Computed values

DFT (r2SCAN) gives B5 Ir2 Rh1 W2 (Imm2) a reflectance (450 nm) of 52 %, a reflectance (550 nm) of 51 %, a reflectance (633 nm) of 53 % and a reflectance (650 nm) of 54 %. r2SCAN+rVV10 gives NbNi2Te2Se (P21/m) a reflectance (450 nm) of 45 %, a reflectance (550 nm) of 43 %, a reflectance (633 nm) of 44 % and a reflectance (650 nm) of 44 %. DFT (r2SCAN) predicts that Ge2 In1 Y2 (Cmmm) has a reflectance (450 nm) of 51 %, a reflectance (550 nm) of 58 %, a reflectance (633 nm) of 60 % and a reflectance (650 nm) of 60 %. DFT (r2SCAN) predicts that Mg1 Ru4 Sc3 (R-3m) has a reflectance (450 nm) of 41 %, a reflectance (550 nm) of 30 %, a reflectance (633 nm) of 62 % and a reflectance (650 nm) of 67 %. r2SCAN+rVV10 predicts that Au2 Si1 Te4 (I-42m) has a reflectance (450 nm) of 28 %, a reflectance (550 nm) of 21 %, a reflectance (633 nm) of 24 % and a reflectance (650 nm) of 24 %. DFT (r2SCAN) gives Cu1 Pd6 Zn1 (P4/mmm) a reflectance (450 nm) of 64 %, a reflectance (550 nm) of 64 %, a reflectance (633 nm) of 67 % and a reflectance (650 nm) of 67 %. DFT (r2SCAN) predicts that HfZrNi (Cm) has a reflectance (450 nm) of 54 %, a reflectance (550 nm) of 56 %, a reflectance (633 nm) of 59 % and a reflectance (650 nm) of 59 %. DFT (r2SCAN) predicts that SrCu3Si2 (C2/m) has a reflectance (450 nm) of 41 %, a reflectance (550 nm) of 49 %, a reflectance (633 nm) of 55 % and a reflectance (650 nm) of 56 %.